Relaxed structures from a DFT study of interstitial H near the interface of Al2SiO5 on GaN(0001)

They can include metastable forms and reference structures, such as a clean host or a free molecule. Learned potentials proposed many of the starting structures, and made any amorphous part.

A periodic cell (Al30Ga75H5N75O76Si15, charge -1), relaxed in HSE06:
276
Lattice="11.4785 0 0 -0.4415 11.47 0 0.5053 -0.5656 23.5528" pbc="T T T"
N 3.592 0.927 0.029
N 7.24 8.604 0.041
N 0.998 10.137 0.042
N 0.474 1.663 0.056
N 2.701 3.965 0.092
N 8.08 5.551 0.074
N 10.286 7.845 0.065
N 9.384 10.871 0.072
Ga 8.462 0.725 0.492
Ga 5.39 1.497 0.495
Ga 7.579 3.732 0.545
Ga 3.641 7.537 0.534
Ga 10.691 3.001 0.645
Ga 4.516 4.516 0.582
Ga 1.423 5.298 0.631
Ga 9.878 6.005 0.614
Ga 6.7 6.824 0.624
Ga 5.852 9.832 0.559
Ga 2.823 10.557 0.591
Ga 2.249 2.192 0.69
Ga 0.589 8.332 0.657
Ga 8.938 9.082 0.719
Ga -0.329 11.38 0.715
N 8.478 0.687 2.471
N 5.407 1.445 2.472
N 7.607 3.738 2.51
N 4.521 4.497 2.549
N 3.625 7.561 2.526
N 5.856 9.88 2.522
N 2.767 10.617 2.548
N 2.301 2.19 2.609
N 10.697 2.978 2.586
N 1.435 5.293 2.576
N 9.833 6.037 2.565
N 6.732 6.809 2.577
N 0.569 8.33 2.584
N 8.954 9.099 2.631
N -0.338 11.377 2.628
Ga 6.725 0.186 3.17
Ga 3.655 0.924 3.193
Ga 0.537 1.699 3.248
Ga 8.918 2.464 3.174
Ga 5.843 3.226 3.164
Ga 2.761 3.996 3.193
Ga 11.151 4.765 3.213
Ga 8.053 5.523 3.182
Ga 4.955 6.288 3.171
Ga 1.895 7.06 3.228
Ga 10.279 7.815 3.229
Ga 7.165 8.593 3.207
Ga 4.09 9.338 3.175
Ga 1.013 10.114 3.232
Ga 9.358 10.896 3.223
N 6.734 0.181 5.128
N 3.647 0.929 5.143
N 8.934 2.458 5.125
N 5.847 3.226 5.118
N 2.758 3.987 5.144
N 8.058 5.521 5.134
N 4.961 6.29 5.125
N 4.087 9.348 5.131
N 0.551 1.695 5.183
N 11.155 4.757 5.151
N 1.884 7.056 5.165
N 10.274 7.825 5.167
N 7.171 8.594 5.154
N 1.002 10.116 5.171
N 9.376 10.889 5.16
Ga 11.586 -0.091 5.825
Ga 8.498 0.685 5.803
Ga 5.405 1.45 5.784
Ga 2.326 2.205 5.808
Ga 10.699 2.974 5.786
Ga 7.611 3.732 5.769
Ga 4.525 4.508 5.77
Ga 1.445 5.266 5.79
Ga 9.828 6.034 5.776
Ga 6.723 6.8 5.769
Ga 3.656 7.567 5.793
Ga 0.566 8.333 5.813
Ga 8.94 9.102 5.802
Ga 5.842 9.865 5.793
Ga 2.77 10.617 5.812
N 8.518 0.68 7.746
N 5.396 1.455 7.728
N 10.706 2.973 7.724
N 7.615 3.729 7.716
N 4.522 4.513 7.715
N 1.45 5.264 7.729
N 9.841 6.031 7.712
N 6.723 6.8 7.714
N 3.659 7.563 7.732
N 0.576 8.333 7.748
N 8.95 9.1 7.748
N 5.84 9.868 7.74
N 11.588 -0.098 7.769
N 2.325 2.201 7.763
N 2.765 10.614 7.761
Ga 8.064 5.53 8.311
Ga 6.737 0.193 8.357
Ga 3.646 0.916 8.419
Ga 0.542 1.692 8.392
Ga 8.952 2.467 8.381
Ga 5.835 3.244 8.361
Ga 2.771 3.998 8.388
Ga 11.165 4.752 8.354
Ga 4.961 6.284 8.398
Ga 1.901 7.048 8.379
Ga 10.285 7.818 8.361
Ga 7.175 8.586 8.366
Ga 4.077 9.331 8.43
Ga 1.003 10.116 8.442
Ga 9.39 10.874 8.46
N 8.084 5.545 10.235
N 6.737 0.225 10.278
N 0.526 1.717 10.322
N 8.959 2.489 10.336
N 5.829 3.263 10.302
N 2.773 4.008 10.341
N 11.18 4.753 10.297
N 1.914 7.031 10.307
N 10.31 7.797 10.295
N 7.168 8.579 10.3
N 3.642 0.914 10.386
N 4.963 6.27 10.351
N 4.074 9.309 10.372
N 1.003 10.095 10.386
N 9.387 10.876 10.423
Ga 5.41 1.46 10.93
Ga 2.295 2.211 10.922
Ga 7.612 3.788 10.852
Ga 1.453 5.28 10.946
Ga 9.845 6.028 10.856
Ga 6.739 6.791 10.889
Ga 0.595 8.3 10.911
Ga 5.847 9.884 10.892
Ga 8.486 0.705 10.986
Ga 10.72 2.992 10.968
Ga 4.52 4.517 11.035
Ga 8.947 9.049 11.002
Ga 3.648 7.532 11.096
Ga 2.766 10.594 11.132
Ga 11.642 -0.048 11.174
H 1.511 0.275 12.282
H 9.032 8.674 12.489
O 5.991 10.282 12.617
O 7.557 3.852 12.7
O 9.806 5.637 12.701
O 6.857 6.43 12.682
O 0.94 8.183 12.738
O 8.22 1.091 12.837
O 5.418 1.847 12.781
O 2.26 2.4 12.773
O 11.125 3.118 12.848
O 1.189 5.455 12.843
O 10.833 0.417 12.933
O 4.251 4.231 12.916
O 3.559 7.084 12.872
O 3.313 10.349 12.884
Al 0.665 1.641 13.401
Al 7.051 2.301 13.407
Al 11.168 4.776 13.461
Al 8.201 5.439 13.5
Al 3.849 2.299 13.59
Al 2.151 6.654 13.763
Al 9.38 0.247 13.928
O 8.105 10.1 14.042
Si 6.426 10.065 14.109
Si 0.544 8.803 14.173
Al 6.372 7.058 14.289
Si 2.853 10.793 14.341
Si 4.306 4.797 14.446
O 10.497 8.848 14.506
O 1.335 10.169 14.468
O 3.422 0.898 14.553
O 8.14 7.055 14.619
O 5.933 8.645 14.674
O 8.714 4.493 14.897
O 5.575 5.633 14.879
Al 8.832 8.658 14.857
O 0.759 1.639 15.104
O 7.053 2.426 15.083
O 4.093 3.279 15.135
O 2.966 5.53 15.091
O 1.152 7.516 15.061
O 6.45 -0.278 15.158
O 11.186 5.223 15.246
O 9.619 0.774 15.517
O 3.539 10.319 15.827
Si 9.759 4.76 16.012
Al 0.096 6.751 16.411
O 8.637 9.241 16.442
Al 1.039 0.802 16.513
Al 5.574 -0.354 16.631
Si 6.631 2.449 16.579
Al 3.584 2.423 16.73
O 5.266 1.53 16.837
O 10.096 3.376 16.85
O 1.771 3.5 16.903
Al 2.776 5.049 16.93
O 9.708 6.115 16.944
O 0.755 10.571 16.885
Al 9.458 1.407 17.046
O 6.557 3.895 17.234
O 2.662 0.984 17.259
O 1.465 6.174 17.404
O 11.177 8.131 17.415
Al 2.637 10.646 17.367
O 7.732 1.63 17.543
Al 0.241 3.231 17.654
O 3.895 6.617 17.693
O 3.966 3.888 17.764
O 6.716 6.777 17.767
Si 8.143 9.711 17.846
O 6.531 10.136 17.779
O 11.306 1.389 17.854
Si 0.394 9.415 17.974
Al 8.446 6.74 18.222
O 2.027 9.054 18.189
O 4.194 10.804 18.201
O 9.346 -0.266 18.266
Al 2.407 7.318 18.437
Si 5.316 6.897 18.532
Al 5.521 4.078 18.606
O 8.447 8.446 18.829
O 11.338 4.082 19.12
Al 10.758 0.158 19.235
Al 5.424 10.06 19.205
O 11.24 10.195 19.204
O 8.863 5.31 19.259
O 4.96 8.301 19.285
Al 7.532 1.741 19.393
O 9.174 2.538 19.418
Si 9.789 4.079 19.628
O 5.359 5.583 19.56
O 6.19 2.829 19.655
O 7.077 0.102 19.99
O 2.072 6.952 20.046
O 10.699 0.908 20.891
O 5.343 10.02 21.071
O 1.747 -0.378 21.306
O 7.684 2.01 21.334
O 1.431 2.568 21.317
O 10.15 3.804 21.26
O 2.326 4.728 21.32
O 9.393 7.305 21.309
O 8.027 9.847 21.342
O 4.615 2.631 21.425
O 6.351 7.493 21.35
O 2.923 9.031 21.369
Al 9.452 2.145 21.528
Si 6.248 2.948 21.512
O 6.698 4.491 21.506
Al 5.662 5.876 21.512
O 0.292 6.026 21.476
Si 2.414 6.358 21.496
O 4.048 6.679 21.51
Al 4.608 8.432 21.523
O 0.235 8.645 21.46
Si 6.746 10.795 21.474
Al 0.472 4.232 21.586
Al 7.928 8.133 21.694
Al 0.84 0.991 21.755
Al 3.055 3.211 21.803
Si 1.521 9.588 21.823
Si 10.877 7.314 21.865
H 4.047 0.364 22.563
H 8.542 4.999 22.609
H 9.894 10.227 22.608
N 7.179 -0.341 23.246
N 9.475 1.932 23.423
N 6.323 2.692 23.414
N 2.316 6.524 23.37
N 11.695 4.17 23.516
N 5.477 5.717 23.532
N 4.633 8.741 23.491

A periodic cell (Al60Ga150H9N150O152Si30, charge +1), relaxed in HSE06:
551
Lattice="11.037 11.47 0 -11.92 11.47 0 0.5053 -0.5656 23.5528" pbc="T T T"
N -10.488 10.14 0.05
N -8.338 12.394 0.041
N 3.138 12.394 0.039
N 0.459 1.663 0.065
N 2.682 3.963 0.086
N -3.421 5.552 0.102
N -1.203 7.847 0.081
N -4.25 8.598 0.074
N 7.23 8.595 0.058
N 0.99 10.135 0.051
N -2.103 10.867 0.096
N 9.372 10.867 0.085
N 0.021 13.133 0.076
N 2.248 15.435 0.101
N -3.855 17.02 0.085
N -1.641 19.315 0.074
Ga 3.626 7.532 0.529
Ga -3.46 12.196 0.511
Ga 8.007 12.189 0.502
Ga -6.541 12.963 0.503
Ga 4.936 12.957 0.498
Ga -4.357 15.2 0.546
Ga 3.185 19.002 0.548
Ga -0.804 3.008 0.641
Ga 1.404 5.3 0.619
Ga -1.615 6.003 0.618
Ga -4.797 6.822 0.649
Ga -5.636 9.83 0.58
Ga 5.841 9.829 0.561
Ga -8.668 10.558 0.604
Ga 2.812 10.555 0.595
Ga -1.241 14.477 0.648
Ga 7.119 15.2 0.559
Ga -7.426 15.984 0.576
Ga 4.058 15.984 0.594
Ga 0.97 16.77 0.635
Ga -2.053 17.473 0.615
Ga -5.239 18.287 0.626
Ga 0.582 8.33 0.661
Ga -2.549 9.079 0.742
Ga -11.82 11.379 0.72
Ga -0.337 11.377 0.727
Ga -9.686 13.664 0.69
Ga 1.796 13.663 0.699
Ga 0.141 19.802 0.663
Ga -2.991 20.548 0.728
N -3.891 3.739 2.525
N 3.606 7.561 2.528
N -5.642 9.879 2.543
N 5.838 9.88 2.527
N -3.457 12.157 2.491
N 8.02 12.156 2.483
N -6.529 12.914 2.485
N 4.947 12.913 2.481
N -4.329 15.208 2.514
N -7.42 15.969 2.547
N 3.166 19.032 2.547
N -0.801 2.982 2.589
N 1.415 5.298 2.574
N -1.664 6.04 2.577
N -4.769 6.81 2.604
N 0.551 8.334 2.594
N -8.728 10.619 2.567
N 2.749 10.617 2.557
N -11.832 11.378 2.637
N -0.355 11.377 2.644
N -9.637 13.664 2.616
N 1.843 13.662 2.622
N -1.24 14.449 2.596
N 4.06 15.969 2.565
N 0.978 16.767 2.59
N -2.102 17.509 2.573
N -5.208 18.277 2.582
N 0.115 19.804 2.598
N -2.981 20.569 2.643
N -2.544 9.099 2.656
Ga 0.515 1.703 3.24
Ga 2.74 4.004 3.181
Ga -0.345 4.768 3.209
Ga -3.443 5.524 3.187
Ga -6.545 6.288 3.185
Ga 4.934 6.289 3.164
Ga 1.875 7.063 3.227
Ga -1.214 7.816 3.236
Ga -4.335 8.594 3.221
Ga 7.145 8.592 3.198
Ga -7.408 9.339 3.186
Ga 4.07 9.338 3.171
Ga -10.483 10.117 3.24
Ga 0.996 10.115 3.237
Ga -2.136 10.897 3.234
Ga 9.341 10.898 3.222
Ga -5.212 11.654 3.175
Ga 6.264 11.655 3.167
Ga -8.284 12.398 3.195
Ga 3.195 12.393 3.196
Ga -3.018 13.937 3.174
Ga 8.459 13.937 3.171
Ga -6.095 14.703 3.153
Ga 5.382 14.695 3.164
Ga 2.299 15.466 3.196
Ga -0.785 16.236 3.212
Ga -3.884 16.994 3.174
Ga 1.435 18.532 3.241
Ga -1.653 19.286 3.23
Ga 0.078 13.17 3.25
N -2.565 2.464 5.13
N 2.735 4.002 5.14
N -3.442 5.525 5.146
N -6.546 6.292 5.149
N 4.937 6.294 5.125
N 4.062 9.352 5.136
N -5.208 11.645 5.14
N 6.271 11.652 5.129
N -3.007 13.93 5.133
N -6.092 14.709 5.112
N 5.383 14.698 5.125
N -3.88 16.995 5.134
N 0.524 1.698 5.185
N -0.345 4.762 5.157
N 1.858 7.068 5.173
N -1.224 7.831 5.184
N -4.34 8.598 5.177
N 7.147 8.595 5.151
N -7.419 9.351 5.155
N -10.495 10.126 5.192
N 0.979 10.122 5.185
N -2.125 10.89 5.18
N 9.358 10.894 5.168
N -8.295 12.409 5.16
N 3.181 12.4 5.155
N 0.087 13.164 5.197
N 2.292 15.456 5.156
N -0.785 16.226 5.16
N 1.42 18.533 5.193
N -1.658 19.301 5.18
Ga 0.086 -0.084 5.822
Ga 2.294 2.227 5.778
Ga -0.803 2.981 5.778
Ga -3.891 3.736 5.762
Ga 4.502 4.515 5.758
Ga 1.421 5.279 5.782
Ga -1.671 6.037 5.773
Ga -4.779 6.799 5.77
Ga 6.699 6.801 5.752
Ga -7.844 7.572 5.81
Ga 3.633 7.57 5.785
Ga 0.544 8.344 5.821
Ga -2.568 9.099 5.801
Ga 8.912 9.104 5.779
Ga -5.67 9.866 5.81
Ga 5.818 9.867 5.777
Ga -8.727 10.624 5.816
Ga 2.747 10.618 5.813
Ga -0.356 11.379 5.828
Ga -3.448 12.158 5.798
Ga 8.032 12.162 5.786
Ga -6.523 12.935 5.755
Ga 4.941 12.923 5.772
Ga 1.861 13.675 5.806
Ga -1.243 14.443 5.782
Ga -4.329 15.209 5.755
Ga 4.059 15.974 5.767
Ga 0.981 16.736 5.788
Ga -2.112 17.504 5.762
Ga 0.106 19.816 5.824
N 2.282 2.237 7.745
N -0.793 2.982 7.731
N -3.888 3.732 7.718
N 4.494 4.518 7.717
N 1.42 5.287 7.731
N -1.661 6.04 7.717
N -4.786 6.797 7.724
N 6.695 6.799 7.705
N 3.633 7.567 7.732
N 8.915 9.102 7.735
N 5.812 9.87 7.731
N 8.047 12.159 7.738
N 4.93 12.928 7.721
N -6.522 12.952 7.701
N -1.238 14.44 7.734
N -4.322 15.206 7.71
N 4.05 15.972 7.723
N 0.983 16.735 7.739
N -2.099 17.505 7.707
N 0.082 -0.086 7.793
N -7.846 7.572 7.771
N 0.549 8.363 7.775
N -2.575 9.094 7.758
N -5.698 9.865 7.782
N -8.729 10.646 7.796
N 2.735 10.615 7.779
N -0.369 11.373 7.795
N -3.442 12.152 7.752
N 1.853 13.669 7.78
N 0.117 19.838 7.788
Ga -0.338 4.764 8.346
Ga -3.437 5.532 8.303
Ga 7.138 8.583 8.34
Ga -5.223 11.664 8.349
Ga 6.265 11.664 8.331
Ga -8.278 12.457 8.303
Ga -6.097 14.736 8.347
Ga -0.782 16.221 8.34
Ga -3.882 17.005 8.288
Ga -1.673 19.294 8.32
Ga 0.515 1.709 8.378
Ga -2.551 2.475 8.365
Ga 2.739 4.028 8.374
Ga -6.538 6.266 8.383
Ga 4.935 6.291 8.385
Ga 1.875 7.068 8.375
Ga -1.222 7.826 8.356
Ga -4.352 8.581 8.372
Ga 4.058 9.329 8.415
Ga -2.143 10.865 8.424
Ga 9.34 10.872 8.412
Ga 3.19 12.388 8.402
Ga 0.07 13.163 8.387
Ga -2.997 13.941 8.369
Ga 5.374 14.709 8.353
Ga 2.302 15.465 8.386
Ga 1.429 18.516 8.367
Ga -7.458 9.339 8.483
Ga 0.978 10.139 8.463
Ga -10.483 10.163 8.456
N -3.412 5.541 10.231
N -3.865 17.013 10.215
N -2.53 2.488 10.327
N -0.32 4.755 10.298
N 4.932 6.271 10.346
N 1.881 7.069 10.307
N -1.193 7.813 10.294
N -4.387 8.569 10.314
N 7.121 8.568 10.277
N -5.239 11.68 10.28
N 6.265 11.689 10.254
N -8.243 12.605 10.265
N -2.986 13.952 10.335
N 5.377 14.71 10.303
N -6.101 14.762 10.3
N -0.771 16.211 10.295
N 4.513 17.665 10.346
N 1.416 18.502 10.312
N -1.679 19.26 10.266
N 0.504 1.699 10.351
N 2.727 4.044 10.351
N 4.059 9.297 10.37
N -2.182 10.85 10.408
N 9.303 10.857 10.397
N 3.192 12.379 10.375
N 0.053 13.159 10.354
N 2.293 15.464 10.365
N -7.495 9.239 10.49
N -10.526 10.163 10.458
N 0.966 10.175 10.478
H -8.484 11.659 10.519
Ga -3.882 3.785 10.847
Ga -1.655 6.037 10.843
Ga -2.118 17.484 10.823
Ga 0.04 19.751 10.828
Ga 2.25 2.278 10.894
Ga 1.411 5.328 10.948
Ga -4.759 6.766 10.893
Ga 6.71 6.781 10.876
Ga 0.562 8.33 10.929
Ga -5.695 9.876 10.938
Ga 5.829 9.881 10.883
Ga 7.987 12.183 10.948
Ga 4.96 12.918 10.93
Ga -6.471 12.98 10.938
Ga 1.838 13.659 10.882
Ga -4.322 15.271 10.853
Ga 0.966 16.743 10.941
Ga -0.786 3.01 10.974
Ga 4.492 4.529 11.026
Ga -2.598 9.011 10.995
Ga 8.869 9.025 10.985
Ga -0.443 11.405 11.042
Ga 11.033 11.416 11.038
Ga -3.493 12.17 10.957
Ga -1.231 14.463 10.975
Ga 4.063 15.922 11.042
Ga 3.622 7.524 11.1
Ga 2.804 10.586 11.103
Ga 3.204 18.849 11.066
Ga -8.959 9.871 11.613
H -2.493 8.621 12.476
H -2.942 20.08 12.454
O -5.482 10.339 12.637
O 6.05 10.344 12.589
O 0.726 20.112 12.581
O 2.28 2.048 12.749
O -3.911 3.822 12.697
O -1.686 5.651 12.684
O -4.631 6.395 12.679
O 0.953 8.184 12.729
O 1.801 13.563 12.746
O -4.323 15.309 12.706
O -2.115 17.16 12.669
O -5.046 17.89 12.663
O -3.558 12.545 12.826
O 7.913 12.568 12.813
O -6.43 13.3 12.802
O 5.018 13.28 12.791
O 0.729 16.992 12.842
O -0.365 0.378 12.895
O -0.344 3.149 12.88
O 4.17 4.173 12.896
O 1.171 5.448 12.851
O 3.555 7.05 12.874
O 3.314 10.436 12.866
O -0.821 11.858 12.898
O -0.79 14.65 12.877
O 3.732 15.628 12.935
O 3.108 18.561 12.875
O -8.144 10.629 13.018
Al -4.764 13.739 13.421
Al 6.674 13.726 13.414
Al 0.641 1.773 13.527
Al -0.347 4.825 13.495
Al -3.276 5.409 13.497
Al 0.184 13.258 13.523
Al -0.785 16.325 13.48
Al -3.698 16.918 13.497
Al -8.013 13.738 13.59
Al 3.43 13.673 13.6
Al 2.157 6.619 13.785
Al -2.397 11.641 13.873
Al 9.082 11.695 13.868
Al 1.832 17.972 13.853
O -3.321 10.078 13.995
O 8.198 10.116 13.969
Si -5.003 10.058 14.109
Si 6.509 10.095 14.072
Si 0.215 20.353 14.126
Si 0.569 8.803 14.165
Al -5.086 7.027 14.29
Al 6.404 7.075 14.263
O -1.341 20.297 14.306
Si 4.316 4.796 14.424
O 1.367 10.169 14.449
Si 2.893 10.772 14.367
O -0.965 8.886 14.457
Si -8.573 10.896 14.542
Si 3.919 16.167 14.48
O -3.319 7.023 14.605
O -5.52 8.626 14.623
O 5.995 8.675 14.61
O -10.074 10.229 14.589
O 3.014 12.339 14.638
O -3.742 18.533 14.588
O 5.58 5.651 14.817
Al -2.616 8.622 14.832
Al 8.92 8.654 14.783
O -8.391 12.476 14.791
O -2.687 4.473 14.869
O -3.079 15.99 14.863
O 5.174 17.042 14.851
O 0.784 18.998 14.908
O 1.17 7.517 15.05
O 2.953 5.463 15.085
O 6.094 11.203 15.138
O -4.679 13.859 15.093
O 6.683 13.892 15.083
O -7.697 14.747 15.099
O 3.714 14.664 15.142
O 2.582 16.915 15.133
O 0.854 1.688 15.185
O -5.396 11.152 15.191
O 0.371 13.217 15.194
O -0.675 16.776 15.239
O -0.286 5.262 15.267
O 9.284 12.303 15.429
O -2.152 12.191 15.454
O 3.605 10.273 15.819
O -7.864 10.349 15.945
Si -1.707 4.772 16.043
Si -2.088 16.277 16.034
O 8.708 9.291 16.344
Al 0.127 6.761 16.419
O -2.86 9.214 16.402
Al -0.29 18.283 16.36
Al 5.233 11.07 16.626
Al 0.695 12.352 16.589
Al -8.04 13.78 16.631
Si -5.103 13.903 16.59
Si 6.29 13.909 16.589
Al 1.204 1.063 16.697
Al -6.21 11.064 16.707
O -6.445 12.951 16.84
O 4.938 12.969 16.85
Al 3.303 13.847 16.767
O -1.401 3.416 16.922
O 0.831 10.628 16.886
O -1.76 14.924 16.885
O -2.161 17.648 16.942
O 1.618 3.531 17.032
Al 2.729 4.958 16.951
O -1.778 6.124 16.972
O -10.601 10.784 17.001
Al -2.365 12.697 17.031
Al 9.087 12.811 17.012
O 1.313 15.026 17.033
Al 2.348 16.511 17.023
O -5.274 15.342 17.232
O 6.192 15.355 17.241
O -0.654 19.775 17.171
O -0.279 8.188 17.339
O 2.32 12.474 17.309
O 1.485 6.183 17.403
Al 2.713 10.64 17.37
O -9.078 12.567 17.389
O 1.054 17.729 17.373
Al -8.757 10.74 17.502
O 7.385 13.09 17.547
O -4.033 13.08 17.565
O 4.015 3.826 17.657
O 3.918 6.584 17.682
O -4.763 6.784 17.741
O 6.742 6.76 17.738
O 6.588 10.118 17.722
O 3.601 15.347 17.744
O 3.462 18.073 17.716
Al 0.143 3.313 17.838
Si -3.291 9.669 17.829
Si 8.206 9.705 17.766
O -4.897 10.122 17.788
Al -0.211 14.741 17.757
O -0.167 1.448 17.943
Si 0.451 9.436 17.941
O -0.598 12.863 17.89
Si 0.008 20.98 17.924
Al -3.046 6.727 18.23
O 2.074 9.046 18.15
O -9.415 9.106 18.2
O 4.27 10.786 18.184
O -2.485 11.146 18.221
O 8.971 11.198 18.187
Al -3.458 18.204 18.209
O -7.187 10.847 18.283
Al 2.453 7.31 18.429
Si -6.145 6.895 18.541
Si 5.34 6.872 18.508
Al 1.998 18.84 18.45
Al -6.374 15.52 18.572
Al 5.147 15.551 18.613
O 8.514 8.448 18.742
O -2.996 8.427 18.82
O 5.006 8.287 19.247
Al 5.494 10.033 19.191
O -0.173 10.183 19.194
O -0.577 15.561 19.247
O -0.696 21.628 19.191
O -0.204 4.151 19.313
O -2.695 5.327 19.302
O -6.492 8.308 19.275
Al -5.981 10.052 19.259
Al -1.118 11.595 19.275
Al 10.324 11.607 19.261
O -3.051 16.793 19.255
Al -4.365 13.199 19.426
Al 7.092 13.186 19.406
O -2.343 2.569 19.522
O 5.376 5.553 19.53
O -2.75 14.028 19.519
O -5.732 14.261 19.631
O 4.951 17.053 19.562
O 5.747 14.268 19.651
Si -2.15 15.572 19.7
Si -1.784 4.12 19.754
O 2.068 6.963 20.031
O -4.77 11.528 19.992
O 6.688 11.517 19.953
O 1.634 18.433 20.04
O -0.809 0.896 20.907
O -1.227 12.365 20.908
O -6.105 10.013 21.105
O 5.357 10.006 21.058
O 1.398 2.567 21.311
O 2.309 4.725 21.3
O -2.093 7.288 21.328
O -10.195 11.096 21.303
O 1.298 11.098 21.319
O 0.975 14.036 21.328
O -1.812 15.312 21.332
O 1.885 16.195 21.313
O -2.525 18.766 21.312
O -1.428 3.838 21.37
O -5.132 7.486 21.372
O 6.35 7.477 21.351
O 2.918 9.037 21.371
O -8.55 9.055 21.376
O -3.427 9.826 21.378
O 8.035 9.821 21.351
O -4.273 13.443 21.36
O 7.187 13.407 21.366
O -7.326 14.098 21.414
O 4.155 14.07 21.429
Al -2.072 2.136 21.549
Al 0.436 4.239 21.547
Al -5.824 5.868 21.531
Al 5.651 5.862 21.503
O 0.304 6.047 21.488
Si 2.394 6.356 21.483
O 4.037 6.675 21.493
Al 4.599 8.431 21.535
O 0.219 8.657 21.473
Si -4.7 10.786 21.509
Si 6.758 10.779 21.475
Al -2.489 13.623 21.535
Si -5.696 14.4 21.52
Si 5.781 14.388 21.535
O -5.237 15.94 21.496
O 6.231 15.932 21.513
O -0.123 17.512 21.489
Si 1.955 17.826 21.496
O 3.597 18.152 21.512
O -0.208 20.119 21.468
Al -6.876 8.435 21.562
Al 0.021 15.703 21.569
Al -3.553 8.114 21.735
Al 7.924 8.111 21.72
Al 0.817 0.992 21.766
Al 3.03 3.21 21.794
Si -9.961 9.596 21.828
Si 1.514 9.591 21.829
Al 0.391 12.462 21.778
Al 2.603 14.677 21.81
Si -0.607 7.322 21.88
Si -1.042 18.789 21.873
H -2.954 4.998 22.637
H -1.598 10.219 22.633
H 9.879 10.223 22.621
H -7.883 11.827 22.575
H 3.589 11.835 22.574
H -3.385 16.465 22.62
N 6.73 11.115 23.25
N -4.738 11.124 23.272
N -2.028 1.924 23.441
N 2.308 6.524 23.367
N -2.459 13.4 23.433
N -5.617 14.158 23.422
N 5.862 14.157 23.434
N 1.869 17.995 23.38
N 0.201 4.173 23.509
N -6.014 5.714 23.548
N 5.462 5.712 23.528
N -6.856 8.739 23.517
N 4.623 8.737 23.496
N -0.231 15.643 23.521
